DFT results

Task: estimate the HSE06 on r²SCAN geometries result for an In atom (with a share of the trapped electrons; neighbours O at 2.13, 2.14, 2.15 and 2.45 Å; nearest metal Zn at 2.76 Å; 1.9 Å from the defect) at an O vacancy (charge 0; the missing O was bonded to 1 In and 2 Zn; nearest metals Zn at 1.4 Å, Zn at 1.7 Å, In at 1.9 Å, Zn at 3.4 Å and Zn at 3.5 Å) in amorphous In-Zn mixed oxide with a molar In-to-Zn ratio of 1:1 (remark: such values missed their lab check, which had only other elements; a learned potential made the glass).
Answer: nuclear quadrupole interaction constant C_Q(¹¹⁵In) 94 MHz and EFG asymmetry parameter η 0.68

Task: estimate the r2SCAN result for an In atom (with a share of the trapped electrons; neighbours O at 2.13, 2.20, 2.37 and 2.42 Å; nearest metal Zn at 2.82 Å; 5.24 Å from the defect) at interstitial H (charge -1; as a hydroxyl; nearest metals Ga at 2.5 Å, In at 2.7 Å, In at 2.8 Å, In at 3.0 Å and Ga at 3.0 Å) in non-crystalline In–Ga–Zn oxide with [In]:[Ga]:[Zn] = 2:3:1 (remark: such values missed their lab check, which had only other elements; a learned potential made the glass; it may ionize in a larger cell; metals trap two of the electrons, and in HSE06 such forms are almost never as stable as charge +1).
Answer: nuclear quadrupole interaction constant C_Q(¹¹⁵In) -264 MHz and EFG asymmetry parameter η 0.36

Task: estimate the HSE06 on r²SCAN geometries result for an In atom (bonded to 5 O; 3.67 Å from the defect) at an O vacancy (charge +2; the missing O was bonded to 1 In and 2 Ga; nearest metals Ga at 2.1 Å, Ga at 2.2 Å, In at 2.9 Å, In at 3.3 Å and Ga at 3.4 Å) in amorphous In-Ga oxide (In:Ga = 1:2) (remark: such values missed their lab check, which had only other elements; a learned potential made the glass).
Answer: nuclear quadrupole interaction constant C_Q(¹¹⁵In) 328 MHz

Task: estimate the LAK on r²SCAN geometries result for an In atom (bonded to 6 O; 3.62 Å from the defect) at interstitial H (charge -1; as H on metal; nearest metals In at 1.8 Å, In at 2.0 Å, Zn at 2.9 Å, Zn at 3.1 Å and In at 3.4 Å) in amorphous In-Zn oxide (In:Zn = 2:1) (remark: such values missed their lab check, which had only other elements; a learned potential made the glass; usually not the lowest form at this charge).
Answer: nuclear quadrupole interaction constant C_Q(¹¹⁵In) -191 MHz

Q: What does r2SCAN give for an In atom (bonded to 5 O; 3.55 Å from the defect) at an O vacancy holding one H (charge +1; as H on metal; the missing O was bonded to 3 In and 1 Ga; nearest metals Ga at 1.9 Å, In at 2.3 Å, In at 2.5 Å, In at 2.8 Å and In at 3.5 Å) in non-crystalline In–Ga–Zn oxide with [In]:[Ga]:[Zn] = 10:1:1 (remark: such values missed their lab check, which had only other elements; a learned potential made the glass)?
A: The nuclear quadrupole interaction constant C_Q(¹¹⁵In) is -355 MHz and the EFG asymmetry parameter η is 0.50.

Task: estimate the HSE06 on r²SCAN geometries result for an In atom (bonded to 6 O at 2.10 to 2.29 Å) (the lower in coupling of 2 such) in amorphous In2O3 (a-In2O3) (no defects, quench #7) (remark: such values missed their lab check, which had only other elements; a learned potential made the glass).
Answer: nuclear quadrupole interaction constant C_Q(¹¹⁵In) 98 MHz

Task: estimate the r2SCAN result for an In atom (bonded to 5 O at 2.12 to 2.22 Å) in amorphous In-Ga mixed oxide with a molar In-to-Ga ratio of 1:1 (no defects, quench #5) (remark: such values missed their lab check, which had only other elements; a learned potential made the glass).
Answer: nuclear quadrupole interaction constant C_Q(¹¹⁵In) 202 MHz and EFG asymmetry parameter η 0.51

Task: estimate the HSE06 on r²SCAN geometries result for an In atom (bonded to 5 O and 1 H; to 6 O without the defect; 2.24 Å from the defect) at an O vacancy holding one H (charge +1; as H on metal; the missing O was bonded to 4 In; nearest metals In at 2.0 Å, In at 2.2 Å, In at 2.2 Å, In at 2.3 Å and Ga at 3.3 Å) in non-crystalline In–Ga–Zn oxide with [In]:[Ga]:[Zn] = 3:2:1 (remark: such values missed their lab check, which had only other elements; a learned potential made the glass).
Answer: nuclear quadrupole interaction constant C_Q(¹¹⁵In) 351 MHz

Task: estimate the r2SCAN result for an In atom (bonded to 4 O at 2.05 to 2.11 Å) in non-crystalline In–Ga–Zn oxide with [In]:[Ga]:[Zn] = 4:1:1 (no defects, quench #7) (remark: such values missed their lab check, which had only other elements; a learned potential made the glass).
Answer: nuclear quadrupole interaction constant C_Q(¹¹⁵In) -217 MHz and EFG asymmetry parameter η 0.35

Task: estimate the LAK on r²SCAN geometries result for an In atom (bonded to 5 O; 3.57 Å from the defect) at interstitial H (charge -1; as H on metal; nearest metals In at 1.9 Å, In at 2.0 Å, Zn at 2.8 Å, In at 2.9 Å and Zn at 3.1 Å) in amorphous In-Zn oxide (In:Zn = 1:2) (remark: such values missed their lab check, which had only other elements; a learned potential made the glass; usually not the lowest form at this charge).
Answer: nuclear quadrupole interaction constant C_Q(¹¹⁵In) 180 MHz

Q: What does HSE06 on r²SCAN geometries give for an In atom (bonded to 5 O; 3.74 Å from the defect) at an O vacancy with one H 2.3 Å away (charge -1; as H on metal; the missing O was bonded to 2 In and 1 Zn; the metals nearest to the vacant site are In at 1.6 Å, In at 1.8 Å, Zn at 2.3 Å, Zn at 2.8 Å and Zn at 3.3 Å) in amorphous In-Ga-Zn oxide (In:Ga:Zn = 2:1:2) (remark: such values missed their lab check, which had only other elements; a learned potential made the glass; metals trap two of the electrons, and in HSE06 such forms are almost never as stable as charge +1)?
A: The nuclear quadrupole interaction constant C_Q(¹¹⁵In) is -341 MHz.

Task: estimate the r2SCAN result for an In atom (bonded to 6 O; 2.80 Å from the defect) at interstitial H (charge -1; as a hydroxyl; nearest metals Ga at 2.3 Å, Ga at 2.4 Å, In at 2.8 Å, In at 3.0 Å and In at 3.1 Å) in amorphous In-Ga mixed oxide with a molar In-to-Ga ratio of 3:1 (remark: such values missed their lab check, which had only other elements; a learned potential made the glass; it may ionize in a larger cell; metals trap two of the electrons, and in HSE06 such forms are almost never as stable as charge +1).
Answer: nuclear quadrupole interaction constant C_Q(¹¹⁵In) -163 MHz and EFG asymmetry parameter η 0.27

Q: What does r2SCAN give for an In atom (bonded to 5 O; 2.86 Å from the defect) at interstitial H (charge +1; as a hydroxyl; nearest metals Zn at 2.2 Å, In at 2.4 Å, In at 2.6 Å, Ga at 2.6 Å and In at 2.9 Å) in non-crystalline In–Ga–Zn oxide with [In]:[Ga]:[Zn] = 3:1:1 (remark: such values missed their lab check, which had only other elements; a learned potential made the glass)?
A: The nuclear quadrupole interaction constant C_Q(¹¹⁵In) is 156 MHz and the EFG asymmetry parameter η is 0.81.

Task: estimate the LAK on r²SCAN geometries result for an In atom (bonded to 6 O; 3.44 Å from the defect) at interstitial H (charge +1; as a hydroxyl; nearest metals In at 2.5 Å, In at 2.6 Å, Ga at 2.6 Å, In at 3.0 Å and In at 3.3 Å) in amorphous In-Ga oxide (In:Ga = 2:1) (remark: such values missed their lab check, which had only other elements; a learned potential made the glass).
Answer: nuclear quadrupole interaction constant C_Q(¹¹⁵In) -386 MHz

Task: estimate the LAK on r²SCAN geometries result for an In atom (bonded to 4 O; 3.95 Å from the defect) at interstitial H (charge -1; as H on metal; nearest metals Zn at 1.6 Å, Zn at 1.9 Å, In at 2.2 Å, Zn at 3.0 Å and Zn at 3.1 Å) in amorphous In-Zn mixed oxide with a molar In-to-Zn ratio of 1:3 (remark: such values missed their lab check, which had only other elements; a learned potential made the glass; usually not the lowest form at this charge; the sign means little, as η is near 1).
Answer: nuclear quadrupole interaction constant C_Q(¹¹⁵In) 186 MHz

Task: estimate the HSE06 on r²SCAN geometries result for an In atom (bonded to 6 O; to 5 O without the defect; 2.94 Å from the defect) at interstitial H (charge -1; as a hydroxyl; nearest metals Zn at 2.5 Å, Ga at 2.7 Å, Zn at 2.7 Å, In at 2.9 Å and In at 2.9 Å) in non-crystalline In–Ga–Zn oxide with [In]:[Ga]:[Zn] = 2:1:3 (remark: such values missed their lab check, which had only other elements; a learned potential made the glass; it may ionize in a larger cell; metals trap two of the electrons, and in HSE06 such forms are almost never as stable as charge +1; includes a lasting rearrangement of the glass; the sign means little, as η is near 1).
Answer: nuclear quadrupole interaction constant C_Q(¹¹⁵In) -99 MHz

Q: What does r2SCAN give for an In atom (bonded to 4 O; 3.21 Å from the defect) at interstitial H (charge +1; as a hydroxyl; nearest metals Ga at 2.3 Å, Ga at 2.5 Å, Ga at 2.7 Å, In at 2.9 Å and In at 3.1 Å) in amorphous In-Ga mixed oxide with a molar In-to-Ga ratio of 1:5 (remark: such values missed their lab check, which had only other elements; a learned potential made the glass)?
A: The nuclear quadrupole interaction constant C_Q(¹¹⁵In) is -363 MHz and the EFG asymmetry parameter η is 0.61.

Task: estimate the LAK on r²SCAN geometries result for an In atom (bonded to 5 O; 3.34 Å from the defect) at an O vacancy holding one H (charge -1; as H on metal; the missing O was bonded to 3 Ga; nearest metals Ga at 1.6 Å, Ga at 1.7 Å, Ga at 2.1 Å, Ga at 3.4 Å and Ga at 3.5 Å) in amorphous In-Ga-Zn oxide (In:Ga:Zn = 1:4:1) (remark: such values missed their lab check, which had only other elements; a learned potential made the glass; metals trap two of the electrons, and in HSE06 such forms are almost never as stable as charge +1).
Answer: nuclear quadrupole interaction constant C_Q(¹¹⁵In) 291 MHz

Q: What does HSE06 on r²SCAN geometries give for an In atom (bonded to 5 O; 2.82 Å from the defect) at an O vacancy with one H 2.8 Å away (charge -1; as H on metal; the missing O was bonded to 3 In; the metals nearest to the vacant site are In at 1.5 Å, In at 1.9 Å, In at 2.3 Å, In at 2.8 Å and In at 3.4 Å) in amorphous In-Zn mixed oxide with a molar In-to-Zn ratio of 5:1 (remark: such values missed their lab check, which had only other elements; a learned potential made the glass; metals trap two of the electrons, and in HSE06 such forms are almost never as stable as charge +1)?
A: The nuclear quadrupole interaction constant C_Q(¹¹⁵In) is 243 MHz.

Q: What does r2SCAN give for an In atom (bonded to 5 O and 1 H; to 6 O without the defect; 1.91 Å from the defect) at an O vacancy holding one H (charge -1; as H on metal; the missing O was bonded to 2 In and 2 Zn; nearest metals Zn at 1.9 Å, In at 2.1 Å, Zn at 2.7 Å, In at 3.0 Å and Ga at 3.2 Å) in amorphous In-Ga-Zn oxide (In:Ga:Zn = 1:1:2) (remark: such values missed their lab check, which had only other elements; a learned potential made the glass; metals trap two of the electrons, and in HSE06 such forms are almost never as stable as charge +1)?
A: The nuclear quadrupole interaction constant C_Q(¹¹⁵In) is -175 MHz and the EFG asymmetry parameter η is 0.41.